Calculated properties

compound & symmetry & method & result \\
\hline
La2HfCo9 & R-3m & r2SCAN & plasma frequency 2.80 eV; rms Fermi velocity 2.18 ×10⁵ m/s; resistivity times mean free path 17.4 ×10⁻¹⁶ Ω m²; lowest plasma frequency 2.69 eV; highest plasma frequency 2.99 eV; resistivity times mean free path along best axis 17.3 ×10⁻¹⁶ Ω m² \\
Mg3Pt2Ag & P4/mmm & r2SCAN & plasma frequency 6.63 eV; rms Fermi velocity 10.4 ×10⁵ m/s; resistivity times mean free path 12.3 ×10⁻¹⁶ Ω m²; lowest plasma frequency 6.20 eV; highest plasma frequency 7.42 eV; resistivity times mean free path along best axis 10.5 ×10⁻¹⁶ Ω m² \\
Sc6SbAs2S3 & C2/m & r2SCAN & plasma frequency 3.69 eV; rms Fermi velocity 5.21 ×10⁵ m/s; resistivity times mean free path 19.8 ×10⁻¹⁶ Ω m²; lowest plasma frequency 3.12 eV; highest plasma frequency 4.27 eV; resistivity times mean free path along best axis 15.9 ×10⁻¹⁶ Ω m² \\
ZrMn4P2 & P4_2/mnm & r2SCAN & plasma frequency 2.08 eV; rms Fermi velocity 1.86 ×10⁵ m/s; resistivity times mean free path 23.7 ×10⁻¹⁶ Ω m²; lowest plasma frequency 1.90 eV; highest plasma frequency 2.16 eV; resistivity times mean free path along best axis 21.8 ×10⁻¹⁶ Ω m² \\
Ca2Ni3AlGe4 & P-4m2 & r2SCAN & plasma frequency 4.84 eV; rms Fermi velocity 6.12 ×10⁵ m/s; resistivity times mean free path 13.1 ×10⁻¹⁶ Ω m²; lowest plasma frequency 3.80 eV; highest plasma frequency 5.29 eV; resistivity times mean free path along best axis 11.2 ×10⁻¹⁶ Ω m² \\
TiPdCuGa & F-43m & r2SCAN & plasma frequency 3.25 eV; rms Fermi velocity 3.67 ×10⁵ m/s; resistivity times mean free path 17.6 ×10⁻¹⁶ Ω m² \\
SrCdGa3 & I-4m2 & r2SCAN & plasma frequency 4.79 eV; rms Fermi velocity 9.21 ×10⁵ m/s; resistivity times mean free path 20.5 ×10⁻¹⁶ Ω m²; lowest plasma frequency 3.66 eV; highest plasma frequency 5.27 eV; resistivity times mean free path along best axis 17.6 ×10⁻¹⁶ Ω m² \\
SrCu2Zn & Pmmn & r2SCAN & plasma frequency 5.49 eV; rms Fermi velocity 7.13 ×10⁵ m/s; resistivity times mean free path 12.4 ×10⁻¹⁶ Ω m²; lowest plasma frequency 2.76 eV; highest plasma frequency 6.66 eV; resistivity times mean free path along best axis 8.85 ×10⁻¹⁶ Ω m² \\
GdRuSi & P4/nmm & r2SCAN & plasma frequency 3.41 eV; rms Fermi velocity 4.26 ×10⁵ m/s; resistivity times mean free path 19.4 ×10⁻¹⁶ Ω m²; lowest plasma frequency 3.12 eV; highest plasma frequency 3.55 eV; resistivity times mean free path along best axis 17.7 ×10⁻¹⁶ Ω m² \\
BiMnPtO6 & P4_2nm & r2SCAN & plasma frequency 0.91 eV; rms Fermi velocity 1.49 ×10⁵ m/s; resistivity times mean free path 101 ×10⁻¹⁶ Ω m²; lowest plasma frequency 0.65 eV; highest plasma frequency 1.02 eV; resistivity times mean free path along best axis 84.7 ×10⁻¹⁶ Ω m² \\
Ba2YF8 & C2/m & r2SCAN & plasma frequency 0.65 eV; rms Fermi velocity 0.56 ×10⁵ m/s; resistivity times mean free path 77.6 ×10⁻¹⁶ Ω m²; lowest plasma frequency 0.33 eV; highest plasma frequency 0.98 eV; resistivity times mean free path along best axis 38.5 ×10⁻¹⁶ Ω m² \\
LaIn & P4/mmm & r2SCAN & plasma frequency 3.53 eV; rms Fermi velocity 4.88 ×10⁵ m/s; resistivity times mean free path 23.3 ×10⁻¹⁶ Ω m²; lowest plasma frequency 2.80 eV; highest plasma frequency 3.85 eV; resistivity times mean free path along best axis 19.6 ×10⁻¹⁶ Ω m² \\
BaZr4S8 & R-3m & r2SCAN+rVV10 & plasma frequency 2.67 eV; rms Fermi velocity 4.41 ×10⁵ m/s; resistivity times mean free path 31.4 ×10⁻¹⁶ Ω m²; lowest plasma frequency 0.71 eV; highest plasma frequency 3.23 eV; resistivity times mean free path along best axis 21.5 ×10⁻¹⁶ Ω m² \\
Zr2CrZn16 & R3m & r2SCAN & plasma frequency 3.34 eV; rms Fermi velocity 5.20 ×10⁵ m/s; resistivity times mean free path 24.4 ×10⁻¹⁶ Ω m²; lowest plasma frequency 3.27 eV; highest plasma frequency 3.47 eV; resistivity times mean free path along best axis 24.2 ×10⁻¹⁶ Ω m² \\
Ta2NbS6 & C2/m & r2SCAN+rVV10 & plasma frequency 2.89 eV; rms Fermi velocity 4.06 ×10⁵ m/s; resistivity times mean free path 25.4 ×10⁻¹⁶ Ω m²; lowest plasma frequency 1.07 eV; highest plasma frequency 4.31 eV; resistivity times mean free path along best axis 11.9 ×10⁻¹⁶ Ω m² \\
Mg2Ir3PdSn4 & P-4m2 & r2SCAN & plasma frequency 3.61 eV; rms Fermi velocity 5.08 ×10⁵ m/s; resistivity times mean free path 21.2 ×10⁻¹⁶ Ω m²; lowest plasma frequency 3.19 eV; highest plasma frequency 3.80 eV; resistivity times mean free path along best axis 18.7 ×10⁻¹⁶ Ω m² \\